DFT results

We ran r2SCAN+U, harmonic on La2ZnNiO6 in R-3 and found that its r2SCAN+U frequency of the lowest zone-center optical mode (imaginary reported as negative) is 67 cm^-1, its highest Γ-point phonon frequency without LO-TO splitting (r2SCAN+U) is 659 cm^-1, its r2SCAN+U frequency of the lowest cell-doubling zone-boundary phonon (imaginary modes listed as negative) is 69 cm^-1, its largest imaginary phonon frequency (r2SCAN+U, reported as negative, 0 if none) is 0 cm^-1, its upper limit of the r²SCAN+U phonon spectrum is 676 cm^-1 and its average phonon frequency (r2SCAN+U) is 317 cm^-1.